- single Mo adatom on the mixed Mo–Si-terminated C11b MoSi$_2$(110) surface, ideal bulk termination: r2SCAN (remark: not checked against measurements; its lowest form is Mo on Si's site plus Si adatom; uses lower magnetic states in which it wasn't relaxed; this ideal face wouldn't be stable in equilibrium) Vineyard frequency prefactor, [$\bar{1}$10] crossing hop 12 THz, magnitude of the imaginary phonon frequency at the diffusion saddle point, across [$\bar{1}$10] 1.9 THz